| Crystal | Space group | Method | Lowest zone-center optical phonon frequency (negative if imaginary) [cm^-1] |
|---|---|---|---|
| KGeAs | P63mc | GGA-PBEsol | 44.80 |